Calculated properties

| formula | case | functional | remark | result |
|---|---|---|---|---|
| InGaZnO4 in the amorphous state | O atom (bonded to 3 Ga; 3.82 Å from the defect) at an O vacancy holding two H (charge +2; as one H on metal and a hydroxyl; the missing O was bonded to 2 In and 1 Zn; nearest metals In at 2.0 Å, In at 2.3 Å, Zn at 2.7 Å, Ga at 3.4 Å and Ga at 3.6 Å) | HSE06 on r2SCAN geometries | such values missed their lab check; a learned potential made the glass; the structure isn't a minimum in HSE06 | quadrupole coupling C_Q of ¹⁷O 5.20 MHz |
| amorphous phase of In-Ga-Zn-O with 1:4:1 cation stoichiometry | O atom (bonded to 2 In and 1 Ga; 3.39 Å from the defect) at interstitial H (charge -1; as H on metal; nearest metals Ga at 1.6 Å, Ga at 2.5 Å, In at 2.7 Å, Ga at 2.9 Å and Ga at 3.4 Å) | HSE06 on r2SCAN geometries | such values missed their lab check; a learned potential made the glass; usually not the lowest form at this charge | quadrupole coupling C_Q of ¹⁷O 5.64 MHz |
| amorphous In-Ga-O with In:Ga = 3:1 | O atom (bonded to 2 In and 1 Ga; 2.89 Å from the defect) at an O vacancy (charge 0; the missing O was bonded to 1 In and 2 Ga; nearest metals Ga at 1.5 Å, In at 1.9 Å, Ga at 2.4 Å, Ga at 2.7 Å and Ga at 3.5 Å) | r²SCAN | such values missed their lab check; a learned potential made the glass | quadrupole coupling C_Q of ¹⁷O 3.74 MHz; field-gradient asymmetry η 0.85 |
| amorphous phase of In-Ga-Zn-O with 10:1:1 cation stoichiometry | O atom (bonded to 3 In and 1 Ga; 3.56 Å from the defect) at an O vacancy (charge +2; the missing O was bonded to 4 In; nearest metals In at 2.1 Å, In at 2.3 Å, In at 2.7 Å, In at 2.9 Å and In at 3.2 Å) | LAK on r2SCAN geometries | such values missed their lab check; a learned potential made the glass | quadrupole coupling C_Q of ¹⁷O 1.59 MHz |
| amorphous phase of In-Ga-Zn-O with 2:1:3 cation stoichiometry | O atom (of a hydroxyl; neighbours Zn at 2.23 Å (which has 4 O), Zn at 2.28 Å (5 O), In at 2.35 Å (6 O), In at 2.44 Å (6 O); H at 0.974 Å; 0.97 Å from the defect) at interstitial H (charge -1; as a hydroxyl; nearest metals Zn at 2.5 Å, Zn at 2.6 Å, In at 2.7 Å, In at 2.9 Å and Zn at 2.9 Å) | LAK on r2SCAN geometries | such values missed their lab check; a learned potential made the glass; it may ionize in a larger cell; metals trap two of the electrons, and in HSE06 such forms are almost never as stable as charge +1 | quadrupole coupling C_Q of ¹⁷O -7.03 MHz; field-gradient asymmetry η 0.19 |
| amorphous In-Ga-O with In:Ga = 2:1 | O atom (bonded to 2 In and 2 Ga; 3.81 Å from the defect) at interstitial H (charge -1; as a hydroxyl; nearest metals Ga at 2.4 Å, In at 2.5 Å, Ga at 2.6 Å, In at 2.6 Å and In at 2.7 Å) | LAK on r2SCAN geometries | such values missed their lab check; a learned potential made the glass; metals trap two of the electrons, and in HSE06 such forms are almost never as stable as charge +1; the sign means little, as η is near 1 | quadrupole coupling C_Q of ¹⁷O 3.01 MHz |
| amorphous In-Ga-Zn oxide (In:Ga:Zn = 1:3:6) | O atom (bonded to 1 Ga and 3 Zn; 2.61 Å from the defect) at an O vacancy holding one H (charge -1; as H on metal; the missing O was bonded to 2 Ga and 1 Zn; nearest metals Ga at 1.8 Å, Zn at 2.0 Å, Ga at 2.4 Å, Zn at 2.5 Å and Zn at 3.1 Å) | LAK on r2SCAN geometries | such values missed their lab check; a learned potential made the glass; it may ionize in a larger cell; metals trap two of the electrons, and in HSE06 such forms are almost never as stable as charge +1 | quadrupole coupling C_Q of ¹⁷O 1.77 MHz |
| amorphous phase of In-Ga-Zn-O with 4:2:3 cation stoichiometry | O atom (bonded to 3 In and 1 Ga; 3.29 Å from the defect) at interstitial H (charge -1; as a hydroxyl; nearest metals Zn at 2.4 Å, Zn at 2.6 Å, Ga at 2.7 Å, In at 2.8 Å and In at 2.8 Å) | LAK on r2SCAN geometries | such values missed their lab check; a learned potential made the glass; metals trap two of the electrons, and in HSE06 such forms are almost never as stable as charge +1 | quadrupole coupling C_Q of ¹⁷O -2.89 MHz |
| amorphous phase of In-Ga-Zn-O with 2:1:1 cation stoichiometry | O atom (bonded to 3 In and 1 Ga; 3.26 Å from the defect) at an O vacancy holding two H (charge +2; as one H on metal and a hydroxyl; the missing O was bonded to 3 In; nearest metals In at 1.9 Å, In at 2.1 Å, In at 2.3 Å, In at 3.1 Å and Ga at 3.3 Å) | r²SCAN | such values missed their lab check; a learned potential made the glass | quadrupole coupling C_Q of ¹⁷O -2.18 MHz; field-gradient asymmetry η 0.62 |
| amorphous phase of In-Ga-Zn-O with 1:2:1 cation stoichiometry | O atom (bonded to 1 In, 1 Ga and 1 Zn at 1.82 to 2.09 Å), defect-free, quenched sample 3 | r²SCAN | such values missed their lab check; a learned potential made the glass | quadrupole coupling C_Q of ¹⁷O 5.92 MHz; field-gradient asymmetry η 0.51 |
| amorphous phase of In-Ga-Zn-O with 1:1:2 cation stoichiometry | O atom (bonded to 1 Ga and 2 Zn; 3.77 Å from the defect) at interstitial H (charge +1; as a hydroxyl; nearest metals Ga at 2.5 Å, Zn at 2.6 Å, Zn at 2.6 Å, Ga at 2.7 Å and In at 2.7 Å) | LAK on r2SCAN geometries | such values missed their lab check; a learned potential made the glass | quadrupole coupling C_Q of ¹⁷O 4.54 MHz |